Compound	Symmetry	Case	Theory	Remark	Surface energy γ [J m⁻²]
YScCS(11-20)	R3m	7.1 Å thin film	HSE06	doubtful: it includes the strain energy of another functional's geometry	1.61
intermetallic Ag5Cu4(101)	I4/mmm	11.3 Å thin film	PBEsol	-	1.35
MnAlSi (manganese aluminum silicide)	P4/nmm	(001) slab, 5.7 Å thin film	MACE-MPA-0 (machine-learned potential)	-	1.66
MgTl2Cl4	C2/m	(010) surface, 9.5 Å film	PET-MAD-S 1.6 (machine-learned potential)	-	0.23
intermetallic LaTi2Ga4(101)	I4/mmm	12.7 Å thin film	HISS	doubtful: it includes the strain energy of another functional's geometry	1.36
Sr3Cu2O5	Immm	(010) surface, 5.9 Å film	vdW-DF-cx	doubtful: it includes the strain energy of another functional's geometry	1.30
intermetallic CoCuAl(100)	P21/m	15.4 Å thin film	LDA	doubtful: it includes the strain energy of another functional's geometry	2.28
LuInO3 (lutetium indium oxide)	Pnma	(001) slab, 10.8 Å thin film	MACE-MPA-0+D3(BJ) (machine-learned potential)	-	1.69
intermetallic Ru2PtNiAl4(11-20)	R-3m	10.5 Å thin film	r²SCAN+rVV10	-	2.23
Nb4InC2P(11-20)	P-6m2	4.8 Å thin film	r2SCAN	-	2.32
LuRhSn	P-62m	(10-10) surface, 6.5 Å film	r²SCAN+SOC	doubtful: it includes the strain energy of another functional's geometry	1.52
intermetallic ScHfCu(100)	P4/nmm	7.8 Å thin film	N12	-	1.88